{"compound": "CHf2N3Ta2", "space_group": "P4mm", "method": "PET-OMat-S (machine-learned potential)", "B_0 [GPa]": 272}
{"compound": "Mo2S2SeTe", "space_group": "Cm", "system": "+2% biaxial strain in the (100) plane", "method": "HSE06+D3(BJ)", "remark": "without LO-TO splitting", "highest optical phonon frequency at Γ [cm⁻¹]": 451}
{"compound": "ZnCdHgSe2Te", "space_group": "Cm", "method": "r2SCAN+rVV10", "E_form [eV atom⁻¹]": -0.50}
{"compound": "B2Nb4SbSn", "space_group": "P-6m2", "method": "HSE", "density of states N(E) averaged over approximately E_F ± 0.2 eV [states/eV per atom]": 0.237}
{"compound": "CdInPS", "space_group": "R3m", "method": "GGA-PBEsol", "theoretical band gap [eV]": 0.66}
{"compound": "AuPtSi2Sr", "space_group": "I-4m2", "method": "PET-OMAD-S (machine-learned potential)", "V/N [Å^3/atom]": 18.6}
{"compound": "CoPtSi4", "space_group": "P4/mmm", "method": "HSE", "maximum phonon frequency at Γ (simulation cell) [cm⁻¹]": 451.6}
{"compound": "BaH3Sc3Sn3Sr2", "space_group": "R32", "method": "GGA-PBEsol", "θ_D from elastic constants [K]": 275.0}
{"compound": "CuMg2Pt", "space_group": "Cmmm", "system": "fixed Mg2PtPd cell", "method": "HSE", "theoretical band gap [eV]": 0.00}
{"compound": "C2LiS2", "space_group": "C2/m", "method": "DD-PBE0", "theoretical minimum direct energy gap [eV]": 2.568}
{"compound": "Sc2TaZn6", "space_group": "P6/mmm", "method": "GGA-PBEsol", "min. optical phonon freq. at Γ (imag. as negative) [cm⁻¹]": 91.48}
{"compound": "AsB2N", "space_group": "P-4m2", "system": "uniaxially strained by -1.6% along [001]", "method": "GGA-PBEsol", "V/N [Å^3/atom]": 9.4}
{"compound": "O3PtSr", "space_group": "Imma", "method": "r2SCAN0", "theoretical band gap [eV]": 2.31}
{"compound": "NbPt3", "space_group": "P6_3/mmc", "method": "r²SCAN", "E_form [eV atom⁻¹]": -0.70}
{"compound": "InGa2Zn", "space_group": "R-3m", "method": "GGA-PBEsol", "elastic constant C13 [GPa]": 48.05, "elastic constant C33 [GPa]": 95.01, "elastic constant C44 [GPa]": 21.82, "unscreened plasma energy averaged over polarisation directions [eV]": 10.16, "bare in-plane plasma frequency ω_p,ab [eV]": 10.71, "c-axis Drude plasma frequency [eV]": 8.968}
{"compound": "BaSrFeTaO6", "space_group": "F-43m", "method": "LDA+U", "remark": "not the ground state", "V/N [Å^3/atom]": 12.5}